Relaxed structures from a DFT study of interstitial O at the coincidence interface of tetragonal MoSi2(110) with β-Si3N4(0001)

They can include metastable forms and reference structures, such as a clean host or a free molecule. Learned potentials proposed many of the starting structures, and made any amorphous part.

A periodic cell (Mo18N32OSi60), relaxed in r2SCAN with the first 23 atoms held:
111
Lattice="6.7653 3.9183 0 -6.7868 3.9183 0 -1.0811 -1.0037 25.6823" pbc="T T T"
Si 0.941 5.972 0.062
Si -1.413 4.756 0.24
Mo -3.772 3.502 0.374
Si 0.759 0.897 0.512
Mo 5.305 3.437 0.501
Si 3.086 4.744 0.546
Mo 0.748 3.453 0.586
N -0.237 2.461 22.421
N 4.633 2.502 22.407
N -4.623 2.764 22.398
Si 1.504 2.248 22.485
Si 3.913 4.116 22.478
Si 1.093 5.274 22.542
N 2.167 3.876 22.606
N -2.298 1.153 23.783
N 2.047 1.276 23.806
Si -4.085 3.576 23.821
Si -1.153 2.476 23.9
N -2.33 3.887 23.904
Si -1.728 5.633 23.895
N 0.05 5.395 23.954
Si -2.576 1.001 25.525
Si 1.743 1.267 25.553
Si -2.612 4.088 2.536
Si -0.352 0.162 2.623
Si -4.856 2.792 2.614
Si 4.176 2.762 2.627
Mo -2.597 1.492 2.696
Mo 1.926 1.468 2.687
Si -0.358 2.772 2.677
Si 1.925 4.084 2.673
Mo -0.345 5.394 2.66
Si -1.443 4.728 4.845
Si 0.827 0.807 4.851
Si -1.445 2.115 4.899
Si 3.073 2.109 4.879
Mo -3.702 3.423 4.882
Mo 0.81 3.417 4.902
Mo 5.328 3.417 4.886
Si 3.076 4.733 4.87
Si 0.795 6.025 4.861
Si -0.289 0.138 7.135
Mo -2.547 1.446 7.102
Mo 1.971 1.446 7.093
Si -4.808 2.75 7.098
Si -0.284 2.756 7.144
Si 4.237 2.757 7.096
Si -2.552 4.057 7.135
Si 1.951 4.052 7.147
Mo -0.296 5.36 7.094
Si 3.104 2.084 9.28
Mo -3.648 3.399 9.299
Mo 0.866 3.385 9.34
Mo 5.401 3.402 9.274
Si 0.849 6.004 9.349
Si 0.867 0.764 9.383
Si -1.4 2.081 9.402
Si -1.403 4.713 9.414
Si 3.097 4.718 9.353
Si -0.314 0.11 11.514
Mo -2.604 1.304 11.528
Mo 1.973 1.407 11.508
Mo -0.18 5.332 11.549
Si -2.627 3.849 11.552
O 3.415 3.112 11.771
Si 1.702 3.823 11.927
Si -0.547 2.613 12.212
Si -4.947 2.996 12.27
Si -2.214 6.038 12.523
N 2.014 3.897 13.804
Si 1.414 2.13 13.894
Si 0.796 5.27 13.917
N -0.312 2.422 13.958
N -4.862 2.718 13.994
Si 3.819 4.294 13.952
N 4.405 2.622 14.122
N -2.472 3.903 15.183
Si -1.383 2.51 15.303
Si -4.221 3.652 15.292
N -2.45 1.12 15.419
N 1.873 1.346 15.363
N -0.069 5.288 15.412
Si -1.809 5.527 15.382
N -0.387 2.458 16.746
N 2.079 3.884 16.707
Si 1.37 2.258 16.753
N 4.56 2.474 16.822
N -4.709 2.826 16.754
Si 3.838 4.092 16.793
Si 1.023 5.308 16.773
N -2.391 1.016 18.21
N 1.873 1.389 18.177
Si -1.364 2.457 18.182
Si -4.18 3.694 18.163
N -2.416 3.886 18.16
N 0.065 5.32 18.226
Si -1.697 5.504 18.211
Si 1.417 2.258 19.614
N -0.344 2.44 19.597
N 4.632 2.457 19.633
N -4.665 2.836 19.597
N 2.135 3.877 19.642
Si 3.896 4.07 19.635
Si 1.084 5.304 19.643
N -2.348 1.025 21.034
N 1.942 1.384 21.027
Si -1.308 2.454 21.044
Si -4.127 3.684 21.012
Si -1.651 5.498 21.044
N -2.365 3.878 21.077
N 0.104 5.305 21.086

A periodic cell (Mo18N32OSi60), relaxed in r2SCAN with the first 23 atoms held:
111
Lattice="6.7653 3.9183 0 -6.7868 3.9183 0 -1.0811 -1.0037 25.6823" pbc="T T T"
Si 0.941 5.972 0.062
Si -1.413 4.756 0.24
Mo -3.772 3.502 0.374
Si 0.759 0.897 0.512
Mo 5.305 3.437 0.501
Si 3.086 4.744 0.546
Mo 0.748 3.453 0.586
N -0.237 2.461 22.421
N 4.633 2.502 22.407
N -4.623 2.764 22.398
Si 1.504 2.248 22.485
Si 3.913 4.116 22.478
Si 1.093 5.274 22.542
N 2.167 3.876 22.606
N -2.298 1.153 23.783
N 2.047 1.276 23.806
Si -4.085 3.576 23.821
Si -1.153 2.476 23.9
N -2.33 3.887 23.904
Si -1.728 5.633 23.895
N 0.05 5.395 23.954
Si -2.576 1.001 25.525
Si 1.743 1.267 25.553
Si -0.372 0.17 2.641
Si -4.874 2.799 2.633
Si 4.159 2.772 2.645
Si -2.631 4.094 2.556
Mo -2.62 1.497 2.721
Mo 1.904 1.472 2.715
Si -0.375 2.782 2.691
Si 1.903 4.092 2.69
Mo -0.365 5.398 2.693
Si 0.793 0.824 4.891
Si -1.482 2.13 4.933
Si 3.038 2.125 4.912
Mo -3.736 3.438 4.923
Mo 0.776 3.433 4.942
Mo 5.293 3.433 4.926
Si -1.476 4.746 4.885
Si 3.041 4.749 4.902
Si 0.76 6.04 4.898
Mo 1.924 1.471 7.15
Si -4.861 2.772 7.148
Si -0.348 0.155 7.18
Mo -2.594 1.466 7.158
Si -0.332 2.784 7.184
Si 4.182 2.785 7.152
Si -2.607 4.075 7.173
Si 1.901 4.081 7.198
Mo -0.348 5.394 7.152
Si 0.794 0.826 9.385
Si -1.452 2.112 9.436
Si 3.038 2.147 9.393
Mo -3.722 3.429 9.355
Mo 5.307 3.414 9.394
Mo 0.787 3.451 9.386
Si -1.415 4.738 9.424
Si 3.036 4.738 9.445
Si 0.785 6.036 9.521
Si -2.766 4.264 11.424
Si -0.269 0.093 11.51
Mo 1.888 1.487 11.523
Mo -2.606 1.417 11.567
Si 1.939 4.043 11.828
Mo -0.377 5.431 11.753
Si 4.149 2.719 11.903
Si -4.865 2.945 12.2
Si -0.347 2.301 12.381
O -1.628 3.464 12.362
N 4.714 2.593 13.731
Si 4.001 4.272 13.845
Si 1.61 2.192 13.915
N 2.199 3.908 13.877
N -4.766 2.758 13.961
Si 1.02 5.246 13.963
N -0.122 2.411 14.068
N -2.36 3.887 15.159
Si -1.697 5.525 15.189
N -2.313 1.082 15.348
Si -1.272 2.504 15.328
Si -4.106 3.661 15.274
N 2.061 1.379 15.372
N 0.039 5.278 15.37
N 4.649 2.468 16.675
N -4.63 2.83 16.728
N 2.161 3.893 16.705
Si 3.925 4.085 16.73
Si 1.468 2.262 16.755
N -0.295 2.45 16.77
Si 1.099 5.312 16.762
N -2.359 3.882 18.133
Si -1.65 5.509 18.125
N -2.332 1.005 18.171
N 1.941 1.391 18.184
Si -1.306 2.452 18.178
Si -4.12 3.692 18.154
N 0.113 5.333 18.192
Si 1.452 2.258 19.614
N -0.311 2.435 19.604
N 4.662 2.453 19.572
N -4.629 2.836 19.584
N 2.161 3.881 19.63
Si 3.926 4.069 19.602
Si 1.11 5.309 19.631
N -2.334 1.017 21.021
N 1.959 1.385 21.031
Si -1.296 2.451 21.038
Si -4.112 3.683 21.01
Si -1.643 5.507 21.017
N -2.351 3.88 21.066
N 0.116 5.314 21.07

A periodic cell (Mo18N32OSi60), relaxed in r2SCAN with the first 23 atoms held:
111
Lattice="6.7653 3.9183 0 -6.7868 3.9183 0 -1.0811 -1.0037 25.6823" pbc="T T T"
Si 0.941 5.972 0.062
Si -1.413 4.756 0.24
Mo -3.772 3.502 0.374
Si 0.759 0.897 0.512
Mo 5.305 3.437 0.501
Si 3.086 4.744 0.546
Mo 0.748 3.453 0.586
N -0.237 2.461 22.421
N 4.633 2.502 22.407
N -4.623 2.764 22.398
Si 1.504 2.248 22.485
Si 3.913 4.116 22.478
Si 1.093 5.274 22.542
N 2.167 3.876 22.606
N -2.298 1.153 23.783
N 2.047 1.276 23.806
Si -4.085 3.576 23.821
Si -1.153 2.476 23.9
N -2.33 3.887 23.904
Si -1.728 5.633 23.895
N 0.05 5.395 23.954
Si -2.576 1.001 25.525
Si 1.743 1.267 25.553
Si -0.346 0.129 2.638
Si 4.186 2.73 2.64
Si -4.848 2.761 2.631
Si -2.607 4.057 2.552
Mo 1.929 1.435 2.712
Mo -2.594 1.46 2.716
Si -0.348 2.74 2.688
Si 1.931 4.051 2.687
Mo -0.34 5.361 2.687
Si 0.844 0.751 4.89
Si -1.433 2.054 4.927
Si 3.086 2.052 4.91
Mo -3.689 3.366 4.913
Mo 0.824 3.36 4.935
Mo 5.34 3.36 4.921
Si -1.43 4.67 4.874
Si 3.09 4.673 4.894
Si 0.809 5.968 4.888
Mo -2.526 1.363 7.147
Mo 1.994 1.361 7.147
Si -4.781 2.669 7.141
Si 4.241 2.67 7.149
Mo -0.276 5.285 7.135
Si -0.273 0.054 7.171
Si -0.26 2.677 7.169
Si -2.546 3.97 7.169
Si 1.976 3.97 7.187
Mo 5.405 3.272 9.345
Si 0.923 0.717 9.406
Si -1.368 1.997 9.393
Mo -3.635 3.284 9.379
Mo 0.901 3.28 9.365
Si -1.378 4.575 9.391
Si 3.142 4.575 9.437
Si 0.892 5.871 9.388
Si 3.137 1.978 9.515
Si -6.881 3.634 11.39
Mo -2.475 1.259 11.542
Si -2.52 3.99 11.539
Mo -0.203 5.175 11.532
Mo 1.973 1.239 11.715
Si 2.043 3.928 11.842
Si -4.59 2.577 11.962
O -0.28 1.163 12.227
Si 4.382 2.466 12.232
Si -0.651 2.886 12.478
N -4.885 3.022 13.737
Si 0.786 5.471 13.823
N 2.069 4.139 13.864
Si 3.856 4.405 13.906
Si 1.514 2.454 14
N 4.412 2.732 13.988
N -0.216 2.697 14.118
N -2.45 4.016 15.146
Si -4.206 3.796 15.181
N -0.043 5.488 15.341
Si -1.798 5.659 15.276
N -2.408 1.223 15.395
N 1.928 1.501 15.368
Si -1.366 2.633 15.369
N -4.696 2.939 16.654
N 2.083 3.991 16.697
Si 1.029 5.426 16.715
Si 1.386 2.362 16.78
N -0.371 2.553 16.797
N 4.564 2.562 16.761
Si 3.85 4.184 16.762
Si -4.172 3.759 18.115
N -2.41 3.952 18.137
N -2.391 1.079 18.205
N 1.882 1.453 18.175
Si -1.364 2.521 18.208
N 0.073 5.406 18.177
Si -1.694 5.578 18.156
Si 1.418 2.296 19.622
N -0.344 2.479 19.615
N 4.634 2.496 19.607
N -4.659 2.878 19.553
N 2.131 3.916 19.63
Si 3.893 4.108 19.62
Si 1.082 5.349 19.61
N -2.352 1.04 21.036
N 1.942 1.399 21.022
Si -4.129 3.696 20.998
Si -1.65 5.521 21.021
Si -1.313 2.47 21.052
N -2.367 3.897 21.068
N 0.108 5.332 21.066

A periodic cell (Mo18N32OSi60), relaxed in r2SCAN with the first 23 atoms held:
111
Lattice="6.7653 3.9183 0 -6.7868 3.9183 0 -1.0811 -1.0037 25.6823" pbc="T T T"
Si 0.941 5.972 0.062
Si -1.413 4.756 0.24
Mo -3.772 3.502 0.374
Si 0.759 0.897 0.512
Mo 5.305 3.437 0.501
Si 3.086 4.744 0.546
Mo 0.748 3.453 0.586
N -0.237 2.461 22.421
N 4.633 2.502 22.407
N -4.623 2.764 22.398
Si 1.504 2.248 22.485
Si 3.913 4.116 22.478
Si 1.093 5.274 22.542
N 2.167 3.876 22.606
N -2.298 1.153 23.783
N 2.047 1.276 23.806
Si -4.085 3.576 23.821
Si -1.153 2.476 23.9
N -2.33 3.887 23.904
Si -1.728 5.633 23.895
N 0.05 5.395 23.954
Si -2.576 1.001 25.525
Si 1.743 1.267 25.553
Si -0.363 0.159 2.64
Si -4.866 2.79 2.631
Si 4.168 2.761 2.643
Si -2.623 4.085 2.554
Mo -2.611 1.488 2.718
Mo 1.912 1.463 2.712
Si -0.367 2.771 2.688
Si 1.912 4.081 2.688
Mo -0.357 5.389 2.69
Si 0.809 0.804 4.888
Si -1.467 2.111 4.928
Si 3.057 2.107 4.909
Mo -3.72 3.418 4.92
Mo 0.791 3.416 4.935
Mo 5.308 3.415 4.922
Si -1.461 4.726 4.88
Si 3.056 4.73 4.897
Si 0.777 6.023 4.896
Mo 1.945 1.444 7.136
Mo -0.324 5.37 7.146
Si -0.325 0.126 7.174
Mo -2.57 1.434 7.153
Si -4.834 2.742 7.155
Si -0.304 2.756 7.171
Si 4.203 2.756 7.158
Si -2.586 4.054 7.17
Si 1.927 4.053 7.191
Mo -3.68 3.404 9.345
Si 0.867 0.765 9.351
Si -1.447 2.11 9.396
Si 3.088 2.094 9.418
Mo 0.825 3.388 9.367
Mo 5.334 3.373 9.401
Si -1.396 4.695 9.43
Si 3.046 4.704 9.438
Si 0.809 5.971 9.487
Si -0.398 0.515 11.397
Mo -2.624 1.413 11.542
Mo 1.958 1.383 11.534
Si -2.518 4.004 11.552
Mo -0.31 5.364 11.714
Si 4.191 2.613 11.916
Si 1.978 3.953 11.852
O -6.053 3.453 12.202
Si -0.427 2.805 12.26
Si -4.375 2.897 12.467
N 4.739 2.594 13.722
Si 4.01 4.263 13.819
Si 1.548 2.156 13.889
N 2.205 3.844 13.866
N -0.178 2.496 13.981
Si 1.013 5.159 13.998
N -4.714 2.639 14.114
N -2.387 3.894 15.141
Si -1.699 5.526 15.181
N -2.305 1.068 15.33
Si -1.289 2.507 15.285
Si -4.126 3.653 15.345
N 1.978 1.351 15.366
N 0.026 5.257 15.395
Si 1.441 2.265 16.748
N -0.319 2.457 16.745
N 4.634 2.462 16.668
N 2.151 3.892 16.699
Si 3.919 4.084 16.716
N -4.642 2.828 16.787
Si 1.089 5.309 16.782
N -2.372 3.887 18.136
Si -1.661 5.51 18.124
N -2.339 1.004 18.162
N 1.927 1.401 18.184
Si -1.318 2.455 18.163
Si -4.133 3.702 18.184
N 0.101 5.332 18.206
Si 1.443 2.267 19.613
N -0.321 2.44 19.595
N 4.653 2.456 19.572
N -4.639 2.842 19.604
N 2.155 3.888 19.632
Si 3.92 4.073 19.598
Si 1.102 5.314 19.639
N -2.336 1.018 21.02
N 1.956 1.391 21.03
Si -1.298 2.453 21.034
Si -4.115 3.689 21.018
Si -1.646 5.509 21.016
N -2.355 3.883 21.069
N 0.111 5.314 21.076

A periodic cell (Mo18N32OSi60), relaxed in r2SCAN with the first 23 atoms held:
111
Lattice="6.7653 3.9183 0 -6.7868 3.9183 0 -1.0811 -1.0037 25.6823" pbc="T T T"
Si 0.941 5.972 0.062
Si -1.413 4.756 0.24
Mo -3.772 3.502 0.374
Si 0.759 0.897 0.512
Mo 5.305 3.437 0.501
Si 3.086 4.744 0.546
Mo 0.748 3.453 0.586
N -0.237 2.461 22.421
N 4.633 2.502 22.407
N -4.623 2.764 22.398
Si 1.504 2.248 22.485
Si 3.913 4.116 22.478
Si 1.093 5.274 22.542
N 2.167 3.876 22.606
N -2.298 1.153 23.783
N 2.047 1.276 23.806
Si -4.085 3.576 23.821
Si -1.153 2.476 23.9
N -2.33 3.887 23.904
Si -1.728 5.633 23.895
N 0.05 5.395 23.954
Si -2.576 1.001 25.525
Si 1.743 1.267 25.553
Si -2.606 4.08 2.544
Si -0.346 0.154 2.63
Si -4.848 2.785 2.622
Si 4.185 2.754 2.635
Mo -2.592 1.484 2.704
Mo 1.931 1.459 2.697
Si -0.349 2.764 2.683
Si 1.93 4.075 2.679
Mo -0.338 5.386 2.674
Si 0.84 0.793 4.866
Si -1.435 2.102 4.91
Si 3.087 2.096 4.886
Mo -3.688 3.408 4.9
Mo 0.822 3.406 4.918
Mo 5.34 3.404 4.9
Si -1.428 4.716 4.864
Si 3.088 4.72 4.882
Si 0.809 6.011 4.876
Si -0.279 0.109 7.145
Mo -2.525 1.418 7.129
Mo 1.99 1.431 7.107
Si -4.792 2.729 7.13
Si 4.253 2.74 7.122
Si -2.54 4.037 7.142
Mo -0.278 5.349 7.124
Si -0.261 2.74 7.152
Si 1.972 4.037 7.169
Si 0.877 0.745 9.323
Si 3.157 2.079 9.33
Mo -3.628 3.38 9.31
Si -1.369 2.063 9.389
Mo 0.892 3.365 9.357
Mo 5.399 3.355 9.366
Si -1.336 4.664 9.404
Si 3.118 4.686 9.405
Si 0.869 5.968 9.495
Mo 2.08 1.323 11.429
Si -0.199 0.14 11.5
Mo -2.504 1.342 11.511
Si -2.481 3.912 11.5
Mo -0.265 5.34 11.686
Si 4.308 2.655 11.849
Si 1.998 3.988 11.796
Si -4.626 2.734 12.161
Si -0.467 2.713 12.266
O 2.313 1.267 13.294
N 4.744 2.591 13.717
N 2.192 3.878 13.829
Si 4.035 4.252 13.8
N -4.789 2.738 13.949
Si 0.993 5.249 13.933
N -0.157 2.458 14
Si 1.534 2.3 14.234
N -2.405 3.904 15.112
Si -4.174 3.699 15.25
Si -1.702 5.528 15.169
N -2.338 1.075 15.324
Si -1.32 2.513 15.293
N 0.029 5.264 15.359
N 1.94 1.385 15.593
N 4.632 2.474 16.661
N -4.658 2.842 16.726
N 2.123 3.901 16.726
Si 3.898 4.088 16.718
N -0.366 2.487 16.774
Si 1.074 5.333 16.761
Si 1.387 2.292 16.9
N -2.406 3.903 18.135
Si -1.678 5.52 18.12
N -2.369 1.011 18.168
Si -1.365 2.472 18.183
Si -4.164 3.704 18.157
N 0.086 5.343 18.192
N 1.887 1.394 18.271
N -0.349 2.455 19.607
N 4.642 2.462 19.573
N -4.649 2.835 19.589
N 2.133 3.886 19.647
Si 3.901 4.074 19.604
Si 1.085 5.316 19.632
Si 1.413 2.27 19.668
N -2.348 1.021 21.021
Si -1.315 2.458 21.046
Si -4.124 3.682 21.01
Si -1.654 5.511 21.014
N 1.944 1.382 21.051
N -2.368 3.887 21.07
N 0.103 5.317 21.075

A periodic cell (Mo18N32OSi60), relaxed in r2SCAN with the first 23 atoms held:
111
Lattice="6.7653 3.9183 0 -6.7868 3.9183 0 -1.0811 -1.0037 25.6823" pbc="T T T"
Si 0.941 5.972 0.062
Si -1.413 4.756 0.24
Mo -3.772 3.502 0.374
Si 0.759 0.897 0.512
Mo 5.305 3.437 0.501
Si 3.086 4.744 0.546
Mo 0.748 3.453 0.586
N -0.237 2.461 22.421
N 4.633 2.502 22.407
N -4.623 2.764 22.398
Si 1.504 2.248 22.485
Si 3.913 4.116 22.478
Si 1.093 5.274 22.542
N 2.167 3.876 22.606
N -2.298 1.153 23.783
N 2.047 1.276 23.806
Si -4.085 3.576 23.821
Si -1.153 2.476 23.9
N -2.33 3.887 23.904
Si -1.728 5.633 23.895
N 0.05 5.395 23.954
Si -2.576 1.001 25.525
Si 1.743 1.267 25.553
Si -2.604 4.084 2.542
Si -0.344 0.157 2.63
Si -4.846 2.789 2.622
Si 4.188 2.758 2.637
Mo -2.589 1.489 2.704
Mo 1.935 1.463 2.698
Si -0.347 2.768 2.683
Si 1.932 4.08 2.678
Mo -0.335 5.39 2.674
Si 0.843 0.801 4.866
Si -1.43 2.106 4.912
Si 3.091 2.104 4.892
Mo -3.684 3.416 4.899
Mo 0.826 3.411 4.918
Mo 5.345 3.412 4.907
Si -1.426 4.721 4.855
Si 3.093 4.726 4.88
Si 0.813 6.02 4.873
Mo -2.521 1.434 7.131
Mo 1.998 1.434 7.111
Si -4.78 2.742 7.123
Si 4.26 2.749 7.131
Si -2.536 4.046 7.145
Mo -0.271 5.36 7.115
Si -0.268 0.126 7.166
Si -0.261 2.745 7.152
Si 1.982 4.043 7.157
Si 3.152 2.095 9.331
Mo -3.621 3.393 9.329
Mo 0.888 3.369 9.321
Si 0.941 0.76 9.389
Si -1.39 2.074 9.408
Mo 5.422 3.372 9.357
Si -1.347 4.68 9.38
Si 3.129 4.684 9.421
Si 0.877 5.972 9.372
Si -0.199 0.459 11.499
Mo 2.085 1.423 11.52
Si -2.426 4.045 11.516
Mo -2.604 1.355 11.569
Mo -0.17 5.229 11.554
Si 1.905 3.909 11.907
Si -0.445 2.755 12.227
Si 4.652 2.747 12.291
Si -4.347 3.043 12.422
O -0.41 7.039 12.61
Si 1.461 2.128 13.892
N 2.016 3.877 13.897
Si 0.845 5.219 13.934
N -0.284 2.447 13.955
N 4.331 2.589 14.004
N -4.842 2.681 14.037
Si 3.759 4.274 13.957
N -2.487 3.888 15.167
Si -1.381 2.51 15.286
Si -4.235 3.642 15.324
Si -1.844 5.53 15.289
N -2.441 1.109 15.394
N 1.866 1.334 15.374
N -0.092 5.301 15.381
N -0.398 2.46 16.739
N 2.064 3.888 16.71
Si 1.359 2.258 16.751
N 4.54 2.466 16.765
N -4.727 2.819 16.773
Si 3.829 4.089 16.773
Si 0.995 5.307 16.763
N -2.398 1.011 18.196
N 1.862 1.391 18.179
Si -1.377 2.458 18.173
Si -4.195 3.693 18.17
N -2.433 3.884 18.152
N 0.043 5.321 18.216
Si -1.719 5.505 18.175
Si 1.407 2.261 19.613
N -0.355 2.441 19.592
N 4.619 2.455 19.613
N -4.678 2.836 19.601
N 2.123 3.88 19.639
Si 3.886 4.07 19.625
Si 1.069 5.305 19.636
N -2.352 1.022 21.029
N 1.936 1.386 21.026
Si -1.313 2.454 21.041
Si -4.133 3.685 21.01
Si -1.658 5.501 21.032
N -2.371 3.879 21.075
N 0.097 5.307 21.085

A periodic cell (Mo18N32OSi60), relaxed in r2SCAN with the first 23 atoms held:
111
Lattice="6.7653 3.9183 0 -6.7868 3.9183 0 -1.0811 -1.0037 25.6823" pbc="T T T"
Si 0.941 5.972 0.062
Si -1.413 4.756 0.24
Mo -3.772 3.502 0.374
Si 0.759 0.897 0.512
Mo 5.305 3.437 0.501
Si 3.086 4.744 0.546
Mo 0.748 3.453 0.586
N -0.237 2.461 22.421
N 4.633 2.502 22.407
N -4.623 2.764 22.398
Si 1.504 2.248 22.485
Si 3.913 4.116 22.478
Si 1.093 5.274 22.542
N 2.167 3.876 22.606
N -2.298 1.153 23.783
N 2.047 1.276 23.806
Si -4.085 3.576 23.821
Si -1.153 2.476 23.9
N -2.33 3.887 23.904
Si -1.728 5.633 23.895
N 0.05 5.395 23.954
Si -2.576 1.001 25.525
Si 1.743 1.267 25.553
Si -0.381 0.173 2.644
Si -4.884 2.802 2.636
Si 4.149 2.775 2.647
Si -2.641 4.097 2.559
Mo -2.631 1.499 2.724
Mo 1.893 1.474 2.719
Si -0.385 2.786 2.689
Si 1.893 4.095 2.692
Mo -0.376 5.401 2.697
Si 0.776 0.829 4.895
Si -1.5 2.135 4.935
Si 3.022 2.13 4.92
Mo -3.753 3.442 4.931
Mo 0.757 3.437 4.945
Mo 5.275 3.439 4.932
Si -1.494 4.751 4.887
Si 3.024 4.753 4.902
Si 0.742 6.045 4.906
Si -0.37 0.158 7.186
Mo -2.62 1.472 7.163
Mo 1.901 1.478 7.156
Si -4.881 2.781 7.159
Si -0.358 2.788 7.178
Si 4.162 2.79 7.163
Si -2.631 4.084 7.191
Si 1.878 4.087 7.196
Mo -0.372 5.4 7.158
Si 0.764 0.82 9.397
Si -1.504 2.103 9.427
Si 3.024 2.143 9.396
Mo -3.748 3.44 9.385
Mo 5.282 3.412 9.407
Mo 0.745 3.451 9.376
Si 2.993 4.754 9.442
Si -1.445 4.73 9.473
Si 0.767 6.047 9.494
Mo 1.85 1.528 11.514
Si -2.747 4.263 11.517
Si -0.422 0.366 11.558
Mo -2.669 1.356 11.59
Si 1.935 3.991 11.741
Mo -0.275 5.474 11.727
Si 4.186 2.706 11.891
Si -5.178 3.196 12.344
Si -0.377 2.991 12.411
O -2.128 3.079 12.563
N 4.754 2.554 13.731
Si 1.602 2.197 13.89
N -4.684 2.751 13.946
N 2.257 3.903 13.906
Si 4.056 4.202 13.862
Si 1.084 5.225 13.93
N -0.113 2.507 14.047
N -2.326 3.899 15.2
Si -1.641 5.521 15.191
N -2.262 1.073 15.335
Si -1.24 2.512 15.324
Si -4.065 3.674 15.289
N 0.097 5.302 15.345
N 2.044 1.369 15.352
Si 1.489 2.262 16.748
N 4.682 2.468 16.669
N -4.593 2.829 16.729
N 2.193 3.89 16.708
Si 3.957 4.084 16.725
N -0.271 2.452 16.771
Si 1.132 5.312 16.753
N -2.336 3.884 18.142
Si -1.627 5.509 18.123
N -2.311 1.007 18.168
N 1.961 1.39 18.18
Si -1.285 2.454 18.177
Si -4.096 3.692 18.158
N 0.137 5.334 18.181
Si 1.467 2.258 19.612
N -0.296 2.435 19.605
N 4.677 2.455 19.568
N -4.615 2.836 19.584
N 2.175 3.881 19.628
Si 3.939 4.07 19.598
Si 1.123 5.309 19.628
N -2.328 1.017 21.02
N 1.967 1.385 21.031
Si -1.289 2.451 21.035
Si -4.105 3.683 21.012
Si -1.636 5.508 21.015
N -2.345 3.881 21.067
N 0.123 5.314 21.065

A periodic cell (Mo18N32OSi60), relaxed in r2SCAN with the first 23 atoms held:
111
Lattice="6.7653 3.9183 0 -6.7868 3.9183 0 -1.0811 -1.0037 25.6823" pbc="T T T"
Si 0.941 5.972 0.062
Si -1.413 4.756 0.24
Mo -3.772 3.502 0.374
Si 0.759 0.897 0.512
Mo 5.305 3.437 0.501
Si 3.086 4.744 0.546
Mo 0.748 3.453 0.586
N -0.237 2.461 22.421
N 4.633 2.502 22.407
N -4.623 2.764 22.398
Si 1.504 2.248 22.485
Si 3.913 4.116 22.478
Si 1.093 5.274 22.542
N 2.167 3.876 22.606
N -2.298 1.153 23.783
N 2.047 1.276 23.806
Si -4.085 3.576 23.821
Si -1.153 2.476 23.9
N -2.33 3.887 23.904
Si -1.728 5.633 23.895
N 0.05 5.395 23.954
Si -2.576 1.001 25.525
Si 1.743 1.267 25.553
Si -2.612 4.083 2.547
Si -0.352 0.158 2.633
Si -4.852 2.79 2.625
Si 4.179 2.758 2.636
Mo -2.597 1.486 2.708
Mo 1.925 1.464 2.703
Si -0.355 2.769 2.685
Si 1.924 4.08 2.681
Mo -0.343 5.389 2.675
Si 0.832 0.802 4.877
Si -1.447 2.106 4.918
Si 3.074 2.103 4.897
Mo -3.7 3.416 4.902
Mo 0.813 3.411 4.924
Mo 5.33 3.412 4.911
Si -1.439 4.723 4.858
Si 3.078 4.727 4.885
Si 0.8 6.021 4.878
Mo 1.986 1.425 7.133
Mo -2.553 1.452 7.144
Si 4.225 2.751 7.128
Si -2.555 4.049 7.134
Mo -0.29 5.361 7.114
Si -0.289 0.124 7.153
Si -4.795 2.747 7.151
Si -0.276 2.746 7.154
Si 1.958 4.05 7.169
Mo 0.848 3.374 9.323
Mo 5.387 3.369 9.317
Si -1.367 4.73 9.34
Si 0.84 0.782 9.384
Si -1.381 2.053 9.39
Si 3.129 2.106 9.405
Mo -3.656 3.385 9.405
Si 3.099 4.642 9.444
Si 0.877 5.988 9.42
Si -2.111 3.897 11.426
Si -0.403 0.142 11.513
Mo 1.924 1.432 11.537
Mo -2.557 1.315 11.563
Mo -0.166 5.35 11.568
O -3.772 3.374 11.718
Si 1.996 3.916 11.864
Si 4.37 2.532 12.148
Si -0.314 2.574 12.219
Si -5.314 3.049 12.461
Si 1.501 2.171 13.909
N 4.451 2.608 13.942
N 2.068 3.901 13.88
Si 3.854 4.257 13.91
N -0.237 2.454 13.972
Si 0.849 5.198 13.954
N -4.876 2.72 14.057
N -2.455 3.89 15.142
Si -1.349 2.513 15.284
Si -4.193 3.655 15.321
Si -1.808 5.534 15.262
N -2.409 1.111 15.37
N 1.928 1.357 15.373
N -0.07 5.264 15.403
N -0.369 2.456 16.74
N 4.57 2.472 16.741
N 2.091 3.894 16.71
Si 1.39 2.265 16.754
N -4.698 2.825 16.766
Si 3.855 4.095 16.754
Si 1.023 5.309 16.77
N -2.41 3.887 18.14
N -2.38 1.013 18.185
N 1.884 1.394 18.181
Si -1.355 2.458 18.169
Si -4.173 3.696 18.17
N 0.064 5.329 18.216
Si -1.698 5.512 18.161
Si 1.42 2.263 19.613
N -0.343 2.442 19.592
N 4.631 2.457 19.601
N -4.662 2.838 19.599
N 2.134 3.883 19.637
Si 3.898 4.073 19.616
Si 1.081 5.309 19.638
N -2.347 1.022 21.026
N 1.943 1.387 21.027
Si -1.308 2.454 21.039
Si -4.126 3.686 21.012
Si -1.653 5.505 21.027
N -2.365 3.881 21.072
N 0.103 5.31 21.082
